Simulation summary

MnPdSb6 (C2/m, No. 12)
functional: r²SCAN+rVV10
sizes of spin moments (with spin-orbit coupling, Mn): 3.40 μB

Ni2ScSnO6 (R3, No. 146)
functional: r²SCAN+U
sizes of spin moments (with spin-orbit coupling, Ni): 1.46 μB
net spin moment (with spin-orbit coupling): 3.00 μB per formula unit

Rb2HgNpCl6 (R3)
functional: r²SCAN+U
sizes of spin moments (with spin-orbit coupling, Np): 2.73 μB
net spin moment (with spin-orbit coupling): 2.87 μB per formula unit

Rb4Pu3HfS8 (R-3m, No. 166)
functional: r²SCAN+rVV10
sizes of spin moments (with spin-orbit coupling, Pu): 4.67 μB
net spin moment (with spin-orbit coupling): 15.53 μB per formula unit

UIrSi (Pnma, No. 62)
functional: DFT (r2SCAN)
sizes of spin moments (with spin-orbit coupling, U): 1.66 μB

Eu3Os2O10 (C2/m, No. 12)
functional: DFT (r2SCAN)
sizes of spin moments (with spin-orbit coupling, Eu): 6.13 μB
net spin moment (with spin-orbit coupling): 18.93 μB per formula unit

NaCmSiO4 (Pnma, No. 62)
functional: DFT (r2SCAN)
sizes of spin moments (with spin-orbit coupling, Cm): 6.18 μB

Ra2CoB6O12 (R-3)
functional: r²SCAN+U
sizes of spin moments (with spin-orbit coupling, Co): 2.67 μB
net spin moment (with spin-orbit coupling): 3.00 μB per formula unit

CoPt12Ga3 (P4/mmm, No. 123)
functional: DFT (r2SCAN)
sizes of spin moments (with spin-orbit coupling, Co): 2.40 μB
net spin moment (with spin-orbit coupling): 3.36 μB per formula unit

CsCoAmSe3 (Cmcm, No. 63)
functional: r²SCAN+rVV10
sizes of spin moments (with spin-orbit coupling, Co): 2.32 μB
sizes of spin moments (with spin-orbit coupling, Am): 5.67 μB
sizes of spin moments (with spin-orbit coupling, Se): 0.14 μB

K3BaI4 (P63/mmc, No. 194)
functional: r²SCAN+rVV10
sizes of spin moments (with spin-orbit coupling, Ba): 0.24 μB
net spin moment (with spin-orbit coupling): 1.00 μB per formula unit

LiHf2VF11 (C2/m, No. 12)
functional: r²SCAN+U
sizes of spin moments (with spin-orbit coupling, V): 2.26 μB

Pa2TeS (R-3m, No. 166)
functional: DFT (r2SCAN)
sizes of spin moments (with spin-orbit coupling, Pa): 0.00 μB
net spin moment (with spin-orbit coupling): 0.00 μB per formula unit

KSrFeCmO6 (F-43m, No. 216)
functional: r²SCAN+U
sizes of spin moments (with spin-orbit coupling, Fe): 3.67 μB
sizes of spin moments (with spin-orbit coupling, Cm): 4.57 μB
net spin moment (with spin-orbit coupling): 8.85 μB per formula unit

Ra2OsO4 (I4/mmm, No. 139)
functional: DFT (r2SCAN)
sizes of spin moments (with spin-orbit coupling, Os): 0.78 μB

PbAm2O2 (I4/mmm)
functional: DFT (r2SCAN)
sizes of spin moments (with spin-orbit coupling, Pb): 0.18 μB
sizes of spin moments (with spin-orbit coupling, Am): 5.25 μB
net spin moment (with spin-orbit coupling): 11.61 μB per formula unit